LAK gives cubic Ba4As in Pm-3m, #221 a V/N of 58.3 Å3/atom.